Compound; System; Functional; Remark; Result
clean Si(001)-2×1, strained by +3.0% in its plane; neutral C atom on Si's site, 2.51 nm² cell; r2SCAN+rVV10; "this method missed its lab check; a bare dimer is flat rather than buckled in some state; on this stretched face a flat dimer may be lower"; "segregation energy from the ninth atomic layer to the top atomic layer (negative if favourable) -1.24 eV; surface segregation energy from the 9th to the 2nd atomic layer, negative if favored -0.61 eV; energy to move the atom from the ninth to the third atomic layer in the trough between dimer rows, negative if favourable 0.32 eV; E_seg (9th → 3rd atomic layer, beneath a dimer row), negative when favorable -0.82 eV; E(layer 4, between dimer rows) − E(layer 9), negative if favorable 0.27 eV; segregation energy from the ninth atomic layer to the fourth atomic layer (under a dimer row), negative if favorable -0.94 eV"
Si(001)-(2×1):Br; neutral Sn atom on Si's site, in-plane supercell area 2.36 nm²; ωB97M-V//r2SCAN+rVV10; r2SCAN+rVV10 missed its lab check; "segregation energy from the ninth to the top atomic layer, negative if favourable -0.17 eV; segregation energy to the 2nd atomic layer from the 9th (negative = energetically favored) -0.09 eV; E_seg, 9th → 3rd layer, between dimer rows (negative if favorable) -0.22 eV; E_seg(9→3), site below a dimer row, negative = favourable 0.08 eV; layer-9-to-layer-4 segregation energy, inter-row position, negative values favour segregation -0.19 eV; segregation energy from the ninth to the fourth atomic layer (under a dimer row), negative if favourable 0.15 eV"
clean strained Si(001)-(2×1), ε∥ = +3.0%; neutral Pb atom on Si's site, in-plane supercell area 2.51 nm²; rev-vdW-DF2//r2SCAN+rVV10; r2SCAN+rVV10 missed its lab check; "segregation energy from the ninth to the top atomic layer, negative if favourable -1.65 eV; segregation energy to the 2nd atomic layer from the 9th (negative = energetically favored) -0.52 eV; E_seg, 9th → 3rd layer, between dimer rows (negative if favorable) -0.48 eV; E_seg(9→3), site below a dimer row, negative = favourable -0.21 eV; layer-9-to-layer-4 segregation energy, inter-row position, negative values favour segregation -0.33 eV; segregation energy from the ninth to the fourth atomic layer (under a dimer row), negative if favourable 0.09 eV"
Si(001)-(2×1):H; neutral Sb atom on Si's site, A_cell = 2.36 nm²; r2SCAN+rVV10; "this method missed its lab check; a state is metallic, and so sensitive to the k-mesh"; "segregation energy from the ninth atomic layer to the top atomic layer (negative if favourable) 0.35 eV; surface segregation energy from the 9th to the 2nd atomic layer, negative if favored -0.07 eV; energy to move the atom from the ninth to the third atomic layer in the trough between dimer rows, negative if favourable -0.06 eV; E_seg (9th → 3rd atomic layer, beneath a dimer row), negative when favorable 0.10 eV; E(layer 4, between dimer rows) − E(layer 9), negative if favorable -0.07 eV; segregation energy from the ninth atomic layer to the fourth atomic layer (under a dimer row), negative if favorable 0.15 eV"
clean Si(001)-(2×1) modelled with a four-dimer supercell; neutral In atom on Si's site, in-plane supercell area 1.18 nm²; RPBE//r2SCAN+rVV10; "r2SCAN+rVV10 missed its lab check; may include the trapping of the dopant's carrier"; "segregation energy from the ninth to the top atomic layer, negative if favourable -1.41 eV; segregation energy to the 2nd atomic layer from the 9th (negative = energetically favored) -0.77 eV; E_seg, 9th → 3rd layer, between dimer rows (negative if favorable) -0.54 eV; E_seg(9→3), site below a dimer row, negative = favourable -0.67 eV; layer-9-to-layer-4 segregation energy, inter-row position, negative values favour segregation -0.32 eV; segregation energy from the ninth to the fourth atomic layer (under a dimer row), negative if favourable -0.04 eV"
2×1-reconstructed clean Si(001); neutral S atom on Si's site, in-plane supercell area 2.36 nm²; r2SCAN+rVV10; "this method missed its lab check; the reference's carrier lies at the surface, so it depends on that one's depth"; "segregation energy from the ninth to the top atomic layer, negative if favourable -3.10 eV; segregation energy to the 2nd atomic layer from the 9th (negative = energetically favored) -1.21 eV"